Simulation summary

- barium nickel bismuth nitride (Ba2NiBiN) (space group P4/mmm): r2SCAN+rVV10 ⟨V_Bader⟩(Ba) 26.6 Å³, ⟨V_Bader⟩(Ni) 19.8 Å³, ⟨V_Bader⟩(Bi) 41.9 Å³, ⟨V_Bader⟩(N) 16.0 Å³
- lithium cadmium ruthenium fluoride (LiCdRuF6) (space group P-31c): r2SCAN meta-GGA ⟨V_Bader⟩(Li) 2.9 Å³, ⟨V_Bader⟩(Cd) 14.4 Å³, ⟨V_Bader⟩(Ru) 12.2 Å³, ⟨V_Bader⟩(F) 13.7 Å³
- K5CaTaP4 (space group Cc): r2SCAN+rVV10 ⟨V_Bader⟩(K) 22.7 Å³, ⟨V_Bader⟩(Ca) 16.1 Å³, ⟨V_Bader⟩(Ta) 16.5 Å³, ⟨V_Bader⟩(P) 42.7 Å³
- Bi2ZnPdO6 (space group R3): r2SCAN meta-GGA ⟨V_Bader⟩(Bi) 17.8 Å³, ⟨V_Bader⟩(Zn) 8.6 Å³, ⟨V_Bader⟩(Pd) 10.9 Å³, ⟨V_Bader⟩(O) 11.9 Å³